First-principles data

| Crystal | System | Functional | Remark | Removal energy (at the easiest site found, with any ligands taken from the surface) [eV] |
|---|---|---|---|---|
| germanium (100)-(2×1) with a single hydrogen on each dimer atom, after 4.7 H per nm² are replaced by fluorine | removal of one surface atom as GeF2(g), cell area 1.28 nm² | rev-vdW-DF2//r2SCAN+rVV10 | not checked against measurements; an upper bound | 2.04 |
| initially bare α-Al<sub>2</sub>O<sub>3</sub>(0001) slab carrying 2.9 adsorbed HF per nm² | removal of one surface atom as AlF3(g), cell area 1.37 nm² | HSE06//r2SCAN+rVV10 | not checked against measurements; an upper bound | 6.23 |
| initially bare Nb(110), after adsorbing 3.3 I per nm² | removal of one surface atom as Nb(g), 0.92 nm² cell | RPBE//r2SCAN+rVV10 | not checked against measurements; an upper bound | 7.34 |